DFT results

PBEsol on HSE06 geometries run on silicon-I, molybdenum at a substitutional site (Mo_Si), S = 1 center with charge 0, pseudo-Td symmetry finished: net spin on all the Mo atoms = 1.54 electrons, net spin on all the Si atoms = 0.46 electrons